Simulation summary

GaAl$_{2}$P$_{2}$As in P3m1, trigonal, under uniaxial strain of +2% in the [11$\bar{2}$0] direction, other dimensions fixed
functional: GFN1-xTB (tight binding)
energy relative to the unstrained cell: 3.047 meV/atom
uniaxial stress, positive in tension: 2.199 GPa

Ca$_{4}$PdZn in P4/mmm, tetragonal
functional: DFT (r2SCAN)
density: 3.151 g/cm³
mean distance to the nearest neighbour: 3.100 Å
lattice constant a: 3.630 Å
lattice constant c: 13.28 Å
mean distance from the Pd site to its 8 nearest neighbours: 3.063 Å

CsLi2BiBr6 in R-3, -1% biaxial strain in the (10-10) plane
functional: DFT (r2SCAN)
volume: 37 Å³ per atom

Cs2HfBr4I2 in I4/mmm
functional: DFT (PBEsol)
formation energy: -1.7 eV per atom

CaZnGe$_{2}$ in R$\bar{3}$m, rhombohedral
functional: AM05
volume: 21 Å³ per atom

Cd$_{4}$Se$_{3}$O in P$\bar{4}$3m, cubic
functional: PBEsol+D3
formation energy: -0.6 eV per atom

ZrTiS4Br4 in C2
functional: vdW-DF-C09
formation energy: -1.5 eV per atom

FeTaTeSe$_{2}$ in Pm, monoclinic
functional: DFT-LDA
remark: not the ground state
magnetic moment: 0.5 μB per atom

NbPd$_{2}$Al in P4/mmm, tetragonal, pressurized to 6 GPa
functional: hybrid DFT (HSE06)
remark: without LO-TO splitting
highest zone-center phonon: 327 cm⁻¹

BaAlGaB$_{2}$O$_{7}$ in R3, rhombohedral
functional: DFT (r2SCAN)
volume: 15 Å³ per atom

CaMgSi$_{2}$P$_{4}$ in I$\bar{4}$, tetragonal
functional: DFT (PBEsol)
volume: 21 Å³ per atom

Ag3AsSe4 in P-43m
functional: PET-OMAD-S (machine-learned potential)
longitudinal speed of sound in a polycrystal: 3.421 km/s
transverse speed of sound in a polycrystal: 1.348 km/s
elastic Debye temperature: 155.0 K

MgHf$_{3}$C in Pm$\bar{3}$m, cubic
functional: PET-MAD-S 1.6 (machine-learned potential)
bulk modulus: 121 GPa

Fe$_{5}$Li in P4/mmm, tetragonal
functional: DFT (PBEsol)
remark: doubtful
transverse speed of sound in a polycrystal: 2.278 km/s
elastic Debye temperature: 342.0 K

Mg3Hf3Ir3InGa2 in Imm2
functional: DFT (r2SCAN)
highest zone-centre vibration of the computed cell: 328.6 cm⁻¹
energy of mixing from MgHfIrIn and MgHfIrGa in the F-43m structure: 4.463 meV/atom

CdTi$_{5}$ in P$\bar{6}$m2, hexagonal, pressurized to 10 GPa
functional: DFT (r2SCAN)
density of states within about 0.2 eV of the Fermi level: 0.749 states/eV per atom

Ba$_{2}$ScO$_{3}$F in P4/nmm, tetragonal, under uniaxial strain of -2.4% in the [001] direction, other dimensions fixed
functional: hybrid DFT (HSE06)
remark: without LO-TO splitting
highest zone-center phonon: 621 cm⁻¹

Cu$_{2}$SnSiO$_{6}$ in Pmm2, orthorhombic
functional: HISS
remark: not the ground state; without LO-TO splitting
highest zone-center phonon: 1029 cm⁻¹

1T-PtTe$_{2}$
functional: rev-vdW-DF2
density of states within about 0.2 eV of the Fermi level: 0.426 states/eV per atom
mean Fermi velocity: 5.225 10⁵ m/s

PtS$_{2}$ in R$\bar{3}$m, rhombohedral, -1.2% (0001) biaxial strain
functional: HSE06+D3(BJ)
calculated band gap: 1.3 eV
observed: unstrained PtS2 (P-3m1): band gap = 0.95 eV

VRu2Si in P4/mmm
functional: PET-OMAD-S (machine-learned potential)
formation energy: -0.5 eV per atom

RbKZnSn in P21/m, +3.6% biaxial strain in the (001) plane, other dimensions held
functional: hybrid DFT (HSE06)
remark: without LO-TO splitting
highest zone-center phonon: 221 cm⁻¹

ScPt2Si2 in I4/mmm, on the lattice of ScNi2Si2
functional: DFT (r2SCAN)
remark: without LO-TO splitting
highest zone-center phonon: 757 cm⁻¹

HfTi$_{2}$Mg in P4/mmm, tetragonal
functional: DFT (r2SCAN)
calculated band gap: 0.0 eV